## gas-phase reaction Al(CH3CH(CH2)CH3)2Br → AlH(CH3CH(CH2)CH3)Br + CH3C(CH2)CH3
rev-vdW-DF2//PBE0-D3(BJ) results
remark: the same calculation in ωB97M-V missed its lab check on main-group barriers; the saddle lies below the separated products
single-step activation enthalpy at 298 K: 89.6 kJ mol⁻¹

## gas-phase reaction SiH3(OEt) → SiH4 + MeCHO
CCSD(T)//PBE0-D3(BJ) results
remark: not checked against measurements
single-step enthalpy barrier at 298 K: 299.4 kJ mol⁻¹